{"formula": "Cd2OSe", "sg": "Pnma, No. 62", "xc": "DFT (PBEsol)", "volume [Å³ per atom]": 20}
{"formula": "YFeSi", "sg": "P4/nmm, No. 129", "case": "(100) slab, 12.0 Å film", "xc": "PBEsol+DMFT", "highest long-lived on-site d-electron moment in the paramagnetic (PM) phase [μ_B]": 1.130, "largest instantaneous d-shell magnetic moment [μ_B]": 1.945, "quasiparticle mass enhancement 1/Z": 1.888}
{"formula": "zinc-blende GaAs", "sg": "F-43m, No. 216", "case": "titanium replacing gallium, 1 in 16", "xc": "DFT-LDA", "remark": "doubtful: it includes the strain energy of another functional's geometry", "ΔE_sub [eV]": 0.9}
{"formula": "ZrPtSSe3", "sg": "Cm, No. 8", "case": "two-dimensional crystal, 2 layers", "xc": "sX-LDA", "computed smallest valence-to-conduction band gap at the same k-point [eV]": 0.844}
{"formula": "Mg6MnGa2", "case": "(10-10) thin film, about 14 Å thick (on the ordered crystal's own axes), with In for the outermost Ga", "xc": "hybrid DFT (HSE06)", "net spin moment [μ_B/atom]": 0.5}
{"formula": "ScAgSnS4", "sg": "Imma, No. 74", "case": "neutral antisite silver on the tin sublattice, 28-atom cell", "xc": "hybrid DFT (HSE06)", "computed maximum bandgap in the neighbourhood of the Fermi energy [eV]": 0.320, "computed electronic gap between occupied and empty levels [eV]": 0.000}
{"formula": "Sc2Zr3Ni2", "sg": "C2/m", "xc": "PET-OMat-S (machine-learned potential)", "lowest optical phonon frequency at Γ (imaginary shown as negative) [cm-1]": 73.15}
{"formula": "Cr2Fe", "sg": "Fmmm, No. 69", "case": "(001) slab, 11.9 Å film", "xc": "DFT (r2SCAN)", "remark": "doubtful: the cells may be in different spin or electronic states, so their differences needn't come from the stated change", "avg. NN distance rNN [Å]": 2.436, "shortest nearest-neighbor distance [Å]": 2.436}